We ran r2SCAN+rVV10 shifted to the HSE06 gap on Cl₈In₂NpPb [P2/m] and found that its RI at 589 nm (48° from the c axis) is 1.85, its index of refraction for b-polarized light (589 nm) is 2.00 and its 589 nm refractive index along an indicatrix axis inclined at 36° to a is 2.06.